Simulation summary

With rSCAN, we obtain for rhombohedral MgZnO2 [R-3m] (remark: doubtful: it includes the strain energy of another functional's geometry) an energy relative to the Pna21 structure of -7.36 meV/atom.